First-principles data

| Compound | System | Functional | Remark | Result |
|---|---|---|---|---|
| amorphous SiO2 with a methylated surface, used as a model of SiOCH, having 2.8 Si-CH3 and 1.4 OH per square nanometer | reaction Ru(tmm)(CO)3 → Ru(tmm)(CO)2* + CO (Ru(tmm)(CO)3 = tricarbonyl(trimethylenemethane)ruthenium) at a full inhibitor layer of pivalic acid (bound by tBuCOOH + OH* → C5H9O2* + H2O; 0.7 per nm²), 10 Pa gas pressure, 1.45 nm² cell | transition-state theory on optB88-vdW//r2SCAN+rVV10 | not checked against measurements; a spectator ligand has slipped on or left its metal; from a constrained structure, not a true saddle; one patch of a glass that a learned potential made; the constraint may raise the top; the slab may have a lower form; the true top may be higher; with estimated vibrations | log10 of the net rate per site in s⁻¹ at 150 °C, for this reaction in the absence of competing ones -18.7; log10 of the net rate per site in s⁻¹ at 250 °C, for this reaction in the absence of competing ones -15.2; log10 of the net rate per site in s⁻¹ at 350 °C, for this reaction in the absence of competing ones -12.9 |
| amorphous Si3N4 film surface with NH2 and NH site densities of 4.3 and 4.3 nm⁻², respectively | reaction N-[C2H6ClSi]* + Ru(EtCp)2 → N-Ru(EtCp)* + [C2H6ClSi]EtCp (Ru(EtCp)2 = bis(ethylcyclopentadienyl)ruthenium) at a full inhibitor layer of dichlorodimethylsilane (bound by SiMe2Cl2 + H* → SiC2H6Cl* + HCl; 2.6 per nm²), 10 Pa gas pressure, 1.16 nm² cell | transition-state theory on r2SCAN+rVV10 | not checked against measurements; from a constrained structure, not a true saddle; its edge-sharing tetrahedra may be unusually reactive; one patch of a glass that a learned potential made; the final products' energy is unknown; the slab has a lower form; with estimated vibrations | log10 of the net rate per site in s⁻¹ at 150 °C, for this reaction in the absence of competing ones -65.7; log10 of the net rate per site in s⁻¹ at 250 °C, for this reaction in the absence of competing ones -53.4; log10 of the net rate per site in s⁻¹ at 350 °C, for this reaction in the absence of competing ones -45.0 |
| bare Cu(111) | reaction [C4H9O3P]H* + HfCp(NMe2)3 → [C4H9O3P]Hf(C5H5)(NMe2)2* + HNMe2 (HfCp(NMe2)3 = (cyclopentadienyl)tris(dimethylamido)hafnium) at a full inhibitor layer of butylphosphonic acid (bound by BuPO3H2 → PC4H10O3* + ½ H2; 5.4 per nm²), less one molecule per cell,, 1.48 nm² cell, gas at 10 Pa | transition-state theory on rev-vdW-DF2//r2SCAN+rVV10 | not checked against measurements; from a constrained structure, not a true saddle; the reference layer relaxed to a lower form; the separated products may be too high; with estimated vibrations | log10 of the net rate per site in s⁻¹ at 150 °C, for this reaction in the absence of competing ones -21.8; log10 of the net rate per site in s⁻¹ at 250 °C, for this reaction in the absence of competing ones -18.1; log10 of the net rate per site in s⁻¹ at 350 °C, for this reaction in the absence of competing ones -15.6 |
| amorphous Al2O3 with 7.2 OH/nm² | reaction O-H* + Ru(tmm)(CO)3 → O-Ru(CO)3(tmm·H)* (Ru(tmm)(CO)3 = tricarbonyl(trimethylenemethane)ruthenium) at a full inhibitor layer of ethanol (bound by EtOH + OH* → C2H5O* + H2O; 5.4 per nm²), less one molecule per cell,, 10 Pa gas pressure, 1.11 nm² cell | transition-state theory on optB88-vdW//r2SCAN+rVV10 | not checked against measurements; one patch of a glass that a learned potential made; the product can fall back, so it assumes a further step that takes 1 s; the slab has a lower form; with estimated vibrations | log10 of the net rate per site in s⁻¹ at 150 °C, for this reaction in the absence of competing ones -29.9; log10 of the net rate per site in s⁻¹ at 250 °C, for this reaction in the absence of competing ones -26.9; log10 of the net rate per site in s⁻¹ at 350 °C, for this reaction in the absence of competing ones -24.9 |
| bare (0001) face of ruthenium | reaction [C5H14NSi]* + Ta(NMe2)5 → NMe2* + [C5H14NSi]Ta(NMe2)4* (Ta(NMe2)5 = pentakis(dimethylamido)tantalum) at a full inhibitor layer of (dimethylamino)trimethylsilane (bound by SiMe3(NMe2) → SiC5H14N* + ½ H2; 1.9 per nm²), less one molecule per cell,, 10 Pa gas pressure, 1.57 nm² cell | transition-state theory on rev-vdW-DF2//r2SCAN+rVV10 | not checked against measurements; from a constrained structure, not a true saddle; the final products' energy is unknown; with estimated vibrations | log10 of the net rate per site in s⁻¹ at 150 °C, for this reaction in the absence of competing ones -34.2; log10 of the net rate per site in s⁻¹ at 250 °C, for this reaction in the absence of competing ones -28.9; log10 of the net rate per site in s⁻¹ at 350 °C, for this reaction in the absence of competing ones -25.4 |
| bare (110) face of tungsten | reaction Hf(OtBu)4 → Hf(OtBu)3* + OtBu* (Hf(OtBu)4 = tetrakis(tert-butoxo)hafnium) at a full inhibitor layer of butanal (bound by butanal → C4H7O* + ½ H2; 4.0 per nm²), 10 Pa gas pressure, 1.48 nm² cell | transition-state theory on r2SCAN+rVV10 | not checked against measurements; from a constrained structure, not a true saddle; the final products' energy is unknown; with estimated vibrations | log10 of the net rate per site in s⁻¹ at 150 °C, for this reaction in the absence of competing ones -62.2; log10 of the net rate per site in s⁻¹ at 250 °C, for this reaction in the absence of competing ones -51.7; log10 of the net rate per site in s⁻¹ at 350 °C, for this reaction in the absence of competing ones -44.5 |
| amorphous MoO3, OH coverage 4.1 nm⁻² (native MoOx model) | reaction O-H* + HfCl4 → O-HfCl3* + HCl at a full inhibitor layer of butanethiol (bound by BuSH + OH* → C4H9S* + H2O; 4.1 per nm²), less one molecule per cell,, 10 Pa gas pressure, 1.46 nm² cell | transition-state theory on HSE06-D3(BJ)//r2SCAN+rVV10 | not checked against measurements; from a constrained structure, not a true saddle; one patch of a glass that a learned potential made; the products lie above the transition state; the separated products may be too high; with estimated vibrations | log10 of the net rate per site in s⁻¹ at 150 °C, for this reaction in the absence of competing ones 3.3; log10 of the net rate per site in s⁻¹ at 250 °C, for this reaction in the absence of competing ones 4.0; log10 of the net rate per site in s⁻¹ at 350 °C, for this reaction in the absence of competing ones 3.9 |
| amorphous HfO2 with 6.7 OH/nm² | reaction Ru(tmm)(CO)3 → Ru(tmm)(CO)2* + CO (Ru(tmm)(CO)3 = tricarbonyl(trimethylenemethane)ruthenium) at a full inhibitor layer of trimethoxy(propyl)silane (bound by Si(nPr)(OMe)3 + H* → SiC5H13O2* + CH4O; 2.5 per nm²), less one molecule per cell,, 10 Pa gas pressure, 1.19 nm² cell | transition-state theory on optB88-vdW//r2SCAN+rVV10 | not checked against measurements; one patch of a glass that a learned potential made; with estimated vibrations | log10 of the net rate per site in s⁻¹ at 150 °C, for this reaction in the absence of competing ones -14.7; log10 of the net rate per site in s⁻¹ at 250 °C, for this reaction in the absence of competing ones -12.0; log10 of the net rate per site in s⁻¹ at 350 °C, for this reaction in the absence of competing ones -10.1 |
| clean C54-TiSi2(001) surface | reaction HfCp2Me2 → C12H15Hf* + H* (by C-H scission; HfCp2Me2 = bis(cyclopentadienyl)dimethylhafnium), 10 Pa gas pressure, 1.57 nm² cell | transition-state theory on r2SCAN+rVV10 | this method missed its lab check on sticking probabilities; a lower, reacted state exists; assumes that the H is carried off; other bonds change too; the slab has a lower form | log10 of the net rate per site in s⁻¹ at 150 °C, for this reaction in the absence of competing ones 4.1; log10 of the net rate per site in s⁻¹ at 250 °C, for this reaction in the absence of competing ones 4.1; log10 of the net rate per site in s⁻¹ at 350 °C, for this reaction in the absence of competing ones 4.0; log10 of the net rate per site in s⁻¹ at 450 °C, for this reaction in the absence of competing ones 3.9 |
| clean TiN(100) surface | reaction Ta(NMe2)5 → C10H29N5Ta* + H* (by C-H scission, with the H going to the surface's N; Ta(NMe2)5 = pentakis(dimethylamido)tantalum), 10 Pa gas pressure, 1.16 nm² cell | transition-state theory on optB88-vdW//r2SCAN+rVV10 | r2SCAN+rVV10 missed its lab check on sticking probabilities; crowded by its periodic images; the product can fall back, so it assumes a further step that takes 1 s; with estimated vibrations | log10 of the net rate per site in s⁻¹ at 150 °C, for this reaction in the absence of competing ones -7.6; log10 of the net rate per site in s⁻¹ at 250 °C, for this reaction in the absence of competing ones -9.3; log10 of the net rate per site in s⁻¹ at 350 °C, for this reaction in the absence of competing ones -10.7; log10 of the net rate per site in s⁻¹ at 450 °C, for this reaction in the absence of competing ones -11.7 |
| bare Mo(110) | reaction C4H10O3P* → C4H9* + HO3P* at a full inhibitor layer of butylphosphonic acid (bound by BuPO3H2 → PC4H10O3* + ½ H2; 5.9 per nm²), 1.54 nm² cell | transition-state theory on r2SCAN+rVV10 | this method missed its lab check on layers' densities and losses; a lower path may exist; a structure isn't fully relaxed; faster ways of decomposing weren't searched; other bonds change too; the product can fall back, so it assumes a further step that takes 1 s; the products may lie far above their lowest places; with estimated vibrations | log10 of the net rate per site in s⁻¹ at 150 °C, for this reaction in the absence of competing ones -64.7; log10 of the net rate per site in s⁻¹ at 250 °C, for this reaction in the absence of competing ones -52.3; log10 of the net rate per site in s⁻¹ at 350 °C, for this reaction in the absence of competing ones -43.9; log10 of the net rate per site in s⁻¹ at 450 °C, for this reaction in the absence of competing ones -37.9 |